## C3 Cr2 N1 Ti2 (R-3m, #166), neutral titanium-site vacancy (V(Ti)), 32-atom host supercell
HSEsol results
M_tot per cell: 14.22 μ_B
maximum atom-resolved spin moment: 2.150 μ_B

## La1 Pt2 Sc1 Zn1 (I-4m2, #119)
PET-OMAD-S (machine-learned potential) results
remark: without LO-TO splitting
highest Γ-point phonon frequency: 235 cm⁻¹